{"compound": "Si3C", "space_group": "P3m1", "system": "under an applied pressure of 1.5 GPa", "method": "PBEsol", "change in volume [%]": -1.947}
{"compound": "MoZrS4 (molybdenum zirconium sulfide)", "system": "ultrathin sheet", "method": "LDA", "work function [eV]": 6.12}
{"compound": "ZrHfGe2O8", "space_group": "I-4", "method": "WC", "computed band gap [eV]": 3.78}
{"compound": "ScIn2AlO6 (scandium indium aluminum oxide)", "space_group": "R3", "method": "LDA", "remark": "doubtful: it includes the strain energy of another functional's geometry", "energy of formation [eV/atom]": -2.77}
{"compound": "Ba2SrTi3O9 (barium strontium titanium oxide)", "space_group": "P4mm", "method": "r²SCAN", "computed smallest direct gap [eV]": 2.881}
{"compound": "CdZn4Se5 (cadmium zinc selenide)", "space_group": "I-4m2", "method": "MACE-MPA-0 (machine-learned potential)", "energy of formation [eV/atom]": -0.70}
{"compound": "PtPd2NiSi4 (platinum palladium nickel silicide)", "space_group": "Pm", "system": "(001) plane strained biaxially by +2%", "method": "r²SCAN", "computed band gap [eV]": 0.00}
{"compound": "Mn-Ir-Pd compound Mn6IrPd", "space_group": "P-6m2", "system": "+0.8% axial strain in the [0001] direction", "method": "PBEsol", "density of states within about 0.2 eV of the Fermi level [states/eV per atom]": 0.775}
{"compound": "CoFeNi2", "space_group": "P4mm", "method": "MACE-MPA-0 (machine-learned potential)", "remark": "without LO-TO splitting", "top optical phonon [cm-1]": 248}
{"compound": "Ba-Ag-Bi compound BaAgBi", "space_group": "P6_3/mmc", "method": "PBEsol", "bulk modulus [GPa]": 40}
{"compound": "YScSi2O7", "space_group": "C2", "method": "PBE", "mean electron mass [m_e]": 2.10}
{"compound": "Au2BiScO4", "space_group": "P-3m1", "method": "mBJ", "mean electron mass [m_e]": 0.63}
{"compound": "RuAgOS", "space_group": "R3m", "method": "PBE", "energy of formation [eV/atom]": -0.19}
{"compound": "Cu2MgSnS4", "space_group": "P-3m1", "method": "PBE", "volume [Å³/atom]": 23.3}
{"compound": "FeZnTe2 (iron zinc telluride)", "space_group": "P-4m2", "system": "(001) plane strained biaxially by +3.6%", "method": "rev-vdW-DF2", "volume [Å³/atom]": 25.8}
{"compound": "Mg-Pd-Zn compound Mg2PdZn", "space_group": "P4/mmm", "system": "+1% axial strain in the [001] direction", "method": "PBE", "density of states within about 0.2 eV of the Fermi level [states/eV per atom]": 0.318, "energy relative to the unstrained cell [meV/atom]": 0.370, "uniaxial stress, positive in tension [GPa]": 0.557}
{"compound": "Bi2Te3 (bismuth telluride)", "system": "ultrathin sheet", "method": "HSEsol", "computed band gap [eV]": 1.31}
{"compound": "Sc5Al3N8", "space_group": "R-3m", "method": "r²SCAN", "mean electron mass [m_e]": 0.36}
{"compound": "Li3FeN2 (lithium iron nitride)", "space_group": "Ibam", "system": "+1% axial strain in the [010] direction", "method": "PET-OMat-S (machine-learned potential)", "energy relative to the unstrained cell [meV/atom]": 0.591, "uniaxial stress, positive in tension [GPa]": 2.087}
{"compound": "K2PdC2", "space_group": "P-3m1", "system": "-2.25% biaxial strain in the (10-10) plane", "method": "r²SCAN", "remark": "doubtful", "hole mass (harmonic mean over directions) [m_e]": 0.671}
{"compound": "1T-TiSe2", "space_group": "P-3m1", "system": "at 0.5 GPa", "method": "PBE+D3(BJ)", "resistivity times mean free path, ρλ (in the basal plane) [10⁻¹⁶ Ω m²]": 24.23, "resistivity times mean free path, ρλ (along c) [10⁻¹⁶ Ω m²]": 50.08}
{"compound": "Zr2CrB2", "space_group": "P4/mbm", "method": "PBEsol", "remark": "not the ground state", "net moment [μB/atom]": 0.16}
{"compound": "Ta2VC3 (tantalum vanadium carbide)", "space_group": "I4/mmm", "system": "(001) plane strained biaxially by +0.75%", "method": "revTPSS", "density of states within about 0.2 eV of the Fermi level [states/eV per atom]": 0.411, "energy relative to the unstrained cell [meV/atom]": 2.641, "mean in-plane stress, positive in tension [GPa]": 5.985}
{"compound": "BaSnZr2O6 (barium tin zirconium oxide)", "space_group": "Pmm2", "system": "(001) plane strained biaxially by -0.5%", "method": "PBEsol", "volume [Å³/atom]": 14.4}